A cadmium–magnesium defect pair (Cd_{Ga}–Mg_{Ga}) in wurtzite gallium(III) nitride (charge q = 0, electron spin 1, symmetry ≈ Cs) was studied in PBEsol on HSE06 geometries, where its sum of Cd atomic spin populations equals 0.07 electrons, its sum of Ga atomic spin populations equals 0.01 electrons, its sum of Mg atomic spin populations equals 0.01 electrons and its sum of N atomic spin populations equals 1.91 electrons.